First-principles data

Yttrium at the hafnium position in HfSiO₄ (#141) (charge 0, spin 1/2, about C1 symmetry, nucleus: O with 1 Si at 1.64 Å and 2 Hf at 2.14 to 2.26 Å, 2.66 Å from the atom with the most spin) was studied in HSE06 (remark: the defect's images may have set the spin's place), where its a_iso(¹⁷O) equals -5.30 MHz, its anisotropic ¹⁷O hyperfine coupling constant b (A∥ = a + 2b) equals -2.58 MHz, its ¹⁷O nuclear quadrupole coupling e²Qq/h equals 3.41 MHz, its electric field gradient asymmetry parameter equals 0.82, its net spin within the atom's Voronoi cell equals 0.013 electrons and its s-orbital spin population in the atom's PAW sphere equals 0.001 electrons. Within HSE06 on r2SCAN geometries, an O atom (bonded to 2 In and 2 Zn; 3.79 Å from the defect) at an O vacancy holding two H (charge 0; as two H on metals; the missing O was bonded to 2 In and 2 Zn; nearest metals In at 2.1 Å, Zn at 2.3 Å, In at 2.4 Å, Zn at 2.6 Å and Zn at 3.7 Å) in amorphous oxide with a metal composition of In:Ga:Zn = 5:1:3 (remark: such values missed their lab check; a learned potential made the glass) is found to have a ¹⁷O quadrupole coupling C_Q (eQV_zz/h) of -1.90 MHz. Interstitial Pt in 3C-SiC (F-43m) (charge +2, no free-carrier scattering, 1e20 defects/cm³) was studied in PBEsol (partly with r2SCAN force constants) + T-matrix and Boltzmann transport (remark: the same calculation in r2SCAN missed its lab check on dopants that give free carriers; the defect's scattering is probably a little low; may not be converged in the phonon mesh; from a small supercell, whose images affect the defect strongly), where its phonon thermal conductivity at 200 K equals 139 W/mK, its phonon thermal conductivity at 400 K equals 104 W/mK and its phonon thermal conductivity at 600 K equals 83.0 W/mK. gaseous SiMe3 (name: trimethylsilyl radical) was studied in binary-encounter-Bethe (BEB) theory on G0W0 levels//ωB97X-D3(BJ) (remark: this method missed its lab check), where its maximum total ionisation cross section by electron impact equals 13.6 Å². An O atom (bonded to 3 Ga at 1.81 to 1.91 Å) in Ga₂O₃ in the amorphous phase (defect-free, melt-quenched sample 8) was studied in LAK on r2SCAN geometries (remark: such values missed their lab check; a learned potential made the glass), where its ¹⁷O quadrupole coupling C_Q (eQV_zz/h) equals 5.68 MHz. Within TASK on r2SCAN+rVV10 geometries, a short-circuited metal-ferroelectric-metal capacitor with (001)-oriented Pca21 Hf₀.₅Zr₀.₅O₂ and RuAl(110) electrodes (8 cation planes thick, ordered alloy, CsCl-type RuAl strained to fit the film, abrupt single-domain model, polarization counted from cubic fluorite, with 1/2 O removed and 1/2 F added for each outermost cation at its top interface) (remark: not checked against measurements) is found to have a Φ_Bn(P↑) − Φ_Bn(P↓), averaged over both interfaces of 0.41 eV. Zn substituting for Cu at the Σ5 (310)[001] symmetric tilt grain boundary in fcc Cu (one Zn atom per 0.20 nm² of boundary, pulled along its normal at 0 K with the lateral lattice held, 40-site bicrystal 3.6 Å across at its narrowest with boundaries 12 Å apart) was studied in r2SCAN (remark: not checked against measurements; too small to tell from the scatter between runs), where its relative change in ideal tensile strength σ_max from the clean-boundary value equals -4.7 %. The recoil ejection of Pt from the surface of clean Pt(110) (outermost Pt pushed directly away from the surface along its normal, 7 Pt-Pt bonds holding it, 0.87 nm² cell at 0 K) was studied in r2SCAN molecular dynamics (remark: this method missed its lab check on differences between elements' cohesive energies; r2SCAN probably overstates the slab's magnetism), where its minimum recoil energy for ejection equals 6.79 eV and its recoil threshold in units of the frozen-atom removal energy equals 1.12. HI* → H* + I* on C₆H₆-precovered Mo(110) (1.7 C₆H₆/nm²) (1.75 nm² surface supercell) was studied in rev-vdW-DF2 (remark: not checked against measurements), where its energy of reaction with all species adsorbed separately equals -2.50 eV. Within r2SCAN, the F-O pair (both atoms off-center substitutionals on Ir sites) in Ir (#225) (108-atom supercell, d(F–O) = 2.36 Å, site separation 2.72 Å, no common host neighbours, F coordinated by 3 Ir, O by 2 Ir) is found to have a relaxation volume change ΔV_rel on pairing of -0.3 Å3, a greatest distance moved by a host atom of 0.08 Å, a QTAIM atomic charge q(F) of -0.63 e, a shortest fluorine-iridium distance of 2.22 Å, an off-centre shift of fluorine relative to its lattice site of 0.70 Å and a QTAIM atomic charge q(O) of -0.73 e. Within PBEsol on r2SCAN+rVV10 geometries, an unsupported (0001) film of hexagonal (P-3m1) La₂O₃, 6 cation layers thick (Miller indices for a 3.9 × 3.9 × 6.1 Å cell, 2×2 supercell, unpassivated, 1 Al_La per 53 Å² cell, dopants in the central layers) (remark: not checked against measurements) is found to have a solution energy (taking up corundum and giving off hexagonal La2O3) of 1.400 eV per Al and an absolute change in vacuum-level offset upon doping of 0.49 eV. the gas-phase protolysis SiHF3 + H2 → SiH2F2 + HF was studied in ωB97M-V//ωB97X-D3(BJ), where its enthalpy of reaction at 298 K equals 148.3 kJ/mol, its free enthalpy of reaction Δ_rG at 100 °C and 1 bar equals 138.2 kJ/mol, its free enthalpy of reaction Δ_rG at 200 °C and 1 bar equals 135.7 kJ/mol, its free enthalpy of reaction Δ_rG at 300 °C and 1 bar equals 133.5 kJ/mol and its free enthalpy of reaction Δ_rG at 400 °C and 1 bar equals 131.4 kJ/mol. the transfer of one oxygen atom from HCOOH* to the surface, leaving CHOH*, on Rh(111) initially covered with 1.3 Cp rings/nm² (1.57 nm² surface supercell) was studied in RPBE//rev-vdW-DF2 (remark: the clean surface's cell may differ in width), where its transition-state energy relative to that on the clean surface, both referenced to the gas phase equals 0.01 eV. Within r2SCAN + T-matrix, Si on Ga's site in ZnInGaO4 (R3m) (ordered model, charge +1) (remark: not checked against measurements; the defect's scattering is probably a little low; a charged defect's resonance can depend on the cell's size; the real, disordered material conducts heat much less well) is found to have a ν_res, lowest resonant scattering frequency of phonons, sharp or broad, from phase shifts of 5.4 THz. The complex formed by titanium at the magnesium position and boron at the magnesium position in MgO (#225) (charge -1, spin 1, about Cs symmetry, nucleus: O with 5 Mg at 1.96 to 2.07 Å, 3.68 Å from the atom with the most spin, mean of 2 alike) was studied in r2SCAN on HSE06 geometries, where its ¹⁷O nuclear quadrupole coupling e²Qq/h equals 1.29 MHz and its net spin within the atom's Voronoi cell equals 0.027 electrons. Within LDA, zinc blende AlN with P on 2.08% of the anion sites (stress-free, Al48PN47 cell) (remark: not checked against measurements) is found to have an energy referenced to the wurtzite polymorph of 42.3 meV per formula unit. Within r2SCAN+rVV10, a bilayer of H-MoSeTe (Te-Mo-Se from the bottom) on H-MoSeTe (Se-Mo-Te from the bottom) in AbA AbA stacking (stacking notation starts at the bottom, capitals mark anions) (remark: not checked against measurements) is found to have a total energy relative to the AbA BcB configuration of 68.89 meV per unit cell and a spacing of the atomic planes bounding the van der Waals gap of 4.286 Å. Within RPBE on rescaled rev-vdW-DF2 geometries, Rh in place of one Ru atom 3.0 Å below the Ru(10-10) surface (remark: the same calculation in rev-vdW-DF2 missed its lab check on pure metals) is found to have a ΔE_sub (Rh from Rh(s), Ru to Ru(s)) of 0.04 eV and a segregation energy ΔE_seg referenced to a like site 4.6 Å beneath the surface (negative values favour this site) of 0.09 eV. Within PBEsol on r2SCAN+rVV10 geometries, an MFM capacitor at V = 0 (film: Pca21 ZrO₂ (001), both electrodes: Mo (110)) (8 cation planes thick, bcc Mo strained to fit the film, abrupt single-domain model, polarization counted from cubic fluorite, with 1 O added for each outermost cation at its top interface, polarized toward the top interface) (remark: the same calculation in HSE06 missed its lab check) is found to have a Φ_n (P pointing away from the interface) of 1.16 eV, an electron injection barrier at the electrode to which the polarization points of 1.20 eV, a hole barrier Φ_h at the interface with negative bound polarization charge of 2.68 eV and a depth of the valence-band maximum below the electrode Fermi level (P toward the interface) of 2.64 eV. Within HSE06 on r2SCAN geometries, a Zn atom (bonded to 4 O; 2.34 Å from the defect) at interstitial H (charge +1; as a hydroxyl; nearest metals Ga at 2.3 Å, Zn at 2.3 Å, Ga at 2.7 Å, Ga at 3.0 Å and Ga at 3.6 Å) in amorphous Ga-Zn oxide (Ga:Zn = 5:1) (remark: such values missed their lab check; a learned potential made the glass) is found to have a ⁶⁷Zn quadrupole coupling constant (C_Q) of -16.8 MHz. The complex formed by substitutional tellurium and substitutional gold in diamond cubic Si (#227) (charge +1, spin 1, about C3v symmetry, nucleus: Si with 4 Si at 2.34 to 2.36 Å, 3.86 Å from the atom with the most spin, mean of 6 alike) was studied in HSE06 (remark: the ground state is unsure; the isotropic part lacks core polarization), where its Si-29 contact hyperfine constant equals -6.48 MHz and its axial component b of the ²⁹Si hyperfine tensor (A∥ = a + 2b) equals -2.16 MHz. Tungsten at an interstitial site in monoclinic HfO₂ (#14) (net magnetization 0 μB (q = 0), 1 μB (q = -1)) was studied in DD-r2SCAN (remark: the spin is unsure), where its configuration coordinate displacement ΔQ for the 0/-1 transition equals 6.03 amu^½ Å and its max. atomic displacement, 0/-1 equals 0.47 Å. gaseous InH(OMe) (name: hydrido(methoxo)indium) was studied in binary-encounter-Bethe (BEB) theory on G0W0 levels//ωB97X-D3(BJ) (remark: this method missed its lab check), where its maximum total ionisation cross section by electron impact equals 10.1 Å². the transition state of the second step of aqueous silicon–nitrogen bond cleavage by OH⁻ in the silicon nitride model compound Si(OH)₃–NHSi(NH₂)₃ (3 further explicit waters, etchant at 1 mol/L, associative path; at this point: H transfer) was studied in ωB97M-V/SMD//B3LYP-D4, where its Wiberg bond index (WBI) for the Si-N bond to the departing group equals 0.49, its IAO charge on the central Si atom equals 1.83 e and its IAO atomic charge on the departing N atom equals -1.07 e. Mo(CH₂CHCH₂)₄ + HI → Mo(CH₂CHCH₂)₃I + CH₃CHCH₂ (gas-phase protonolysis) was studied in PW6B95-D3(BJ)//ωB97X-D3(BJ) (remark: the same calculation in ωB97M-V missed its lab check on activation energies), where its 298 K enthalpy of the transition structure for elementary step 2 of 2 on the singlet PES relative to infinitely separated reactants equals 32.9 kJ/mol. Within ωB97M-V/SMD//B3LYP-D4, the first transition state in the aqueous oxidation of the Si-H bond of Si(OH)3-H by peracetic acid with HF (3 further explicit waters, etchant at 1 mol/L, its parts already together, multistep oxidation; at this point: Si-O forms and 2 H transfers) is found to have a Wiberg bond index (WBI) for the Si-H bond to the departing group of 0.83, an IAO charge on the central Si atom of 1.65 e, an IAO atomic charge on the departing H atom of -0.23 e and a Wiberg index of the developing Si···O bond of 0.26. An O atom (bonded to 1 In and 2 Ga at 1.83 to 2.19 Å) in In-Ga-O in the amorphous phase (In:Ga at. ratio 1:5) (defect-free, melt-quenched sample 6) was studied in r2SCAN with semicore states (remark: such values missed their lab check; a learned potential made the glass), where its ¹⁷O quadrupole coupling C_Q (eQV_zz/h) equals 5.89 MHz. The complex formed by a phosphorus vacancy defect and tellurium at the phosphorus position in 3C-GaP (charge +1, spin 1/2, about C1 symmetry, nucleus: P with 4 Ga at 2.35 to 2.36 Å, 5.91 Å from the atom with the most spin) was studied in r2SCAN on HSE06 geometries (remark: this charge is never the stable one), where its net spin within the atom's Voronoi cell equals 0.035 electrons. Within PBEsol on r2SCAN geometries, chromium diffusion via vacancies in Mo₃Al (#223) (substituting for Mo, as a complex with a vacant Mo site) (remark: the same calculation in r2SCAN missed its lab check; an upper bound) is found to have an activation energy of diffusion at a fixed vacancy concentration of 3.11 eV. Within HSE06-D3(BJ)//r2SCAN+rVV10 with a ωB97M-V cluster correction, the etch step (*O)3Si(OH) + HF(g) → (*O)2SiF(OH) + *OH (HF breaking the Si-O back bond) on α-quartz SiO₂(101̄0) with 7.6 vicinal silanols per 100 Å² (1.31 nm² supercell) (remark: not checked against measurements) is found to have an adsorption energy E_ads before reaction (negative = exothermic) of -0.64 eV. Within r2SCAN, Sb substituting for Si at the coincidence interface of tetragonal MoSi2(110) with O-terminated α-quartz SiO2(0001) (one solute atom per 1.59 nm², matched at 9:7 surface cells, rotated by 19°, SiO2 strained by 4.4% and 4%) (remark: this method missed its lab check; an idealized interface, with no sites tried inside the SiO2; the partner has distorted; the conductor would break within itself first; the fracture surfaces are metastable; the bare oxygen-rich face may have a lower form) is found to have a change in ideal work of separation per segregant atom, Rice-Wang thermodynamic model, segregant on the MoSi₂ fracture surface (negative if embrittling) of -1.74 eV and a change in work of separation per unit area, solute on the MoSi₂ fracture surface of -0.17 J m-2. The recoil ejection of SO3 from the surface of monolayer of MoS2, then modified (S replaced by 2 O: 5.7 per nm²) (kick along the outward normal to the group SO3 as a whole with ligands that it shared with its neighbours, which has 1 S-O and 1 O-Mo bonds to the surface and whose S lies 0.71 Å below the highest atom, 1.40 nm² cell at 0 K, one trajectory after a recoil of 2.007 eV) was studied in r2SCAN molecular dynamics (remark: may be off, as the trajectory didn't conserve energy well), where its increase in potential energy at t = 29.04 fs equals 1.08 eV, its increase in potential energy at t = 74.04 fs equals 0.65 eV, its increase in potential energy at t = 122.04 fs equals 0.30 eV, its increase in potential energy at t = 179.04 fs equals 0.57 eV and its increase in potential energy at t = 236.04 fs equals 0.81 eV.